Simulation summary

Q: What does optB88-vdW//r2SCAN+rVV10 give for the reaction [C2H5O]* + RuCp2 → C5H5* + [C2H5O]Ru(C5H5) (RuCp2 = bis(cyclopentadienyl)ruthenium) at a full inhibitor layer of ethanol (bound by EtOH → C2H5O* + ½ H2; 5.7 per nm²) on clean ruthenium (0001) surface (in-plane cell area 1.57 nm²) (remark: not checked against measurements; a lower path may exist; from a constrained structure, not a true saddle)?
A: The activation barrier (from the adsorbed state) is 3.60 eV.

Task: estimate the rev-vdW-DF2//r2SCAN+rVV10 result for the reaction O-[C3H9Si]* + Ru(EtCp)2 → O-Ru(EtCp)* + [C3H9Si]EtCp (Ru(EtCp)2 = bis(ethylcyclopentadienyl)ruthenium) at a full inhibitor layer of (dimethylamino)trimethylsilane (bound by SiMe3(NMe2) + H* → SiC3H9* + C2H7N; 2.3 per nm²), less one molecule per cell, on hydroxylated rutile SnO2(110), with 4.7 terminal OH and 4.7 bridging OH per nm² (1.29 nm² cell) (remark: not checked against measurements; a higher saddle may lie on the way; from a constrained structure, not a true saddle; may be too low, as electrons probably enter the slab's coarsely sampled conduction band; sensitive to the slab's thickness; the true top may be higher).
Answer: transition-state energy (relative to the separated reactants) 2.74 eV

Q: What does transition-state theory on ωB97M-V//r2SCAN+rVV10 give for H2 adsorbed on amorphous Al2O3 with 7.2 OH per nm² after the reaction O-H* + CoCp(CO)2 → O-Co(CO)2* + CpH (in-plane cell area 1.11 nm², pressure of the gas 10 Pa) (remark: not checked against measurements; one patch of a glass that a learned potential made; the slab has a lower form)?
A: The log10 of the equilibrium fractional coverage by the intact molecule, ignoring reactions (250 °C) is -8.1.

Q: What does r2SCAN+rVV10 give for the reaction Hf(NMe2)4 → C8H23HfN4* + H* (by C-H scission; Hf(NMe2)4 = tetrakis(dimethylamido)hafnium) at a full inhibitor layer of aniline (bound by aniline → C6H6N* + H*; 3.6 per nm²), less one molecule per cell, on CoSi2(111) terminating in a Si-Co-Si sandwich layer, without adsorbates (in-plane cell area 1.10 nm²) (remark: not checked against measurements)?
A: The reaction energy (from the separated reactants to the adsorbed products) is -0.51 eV.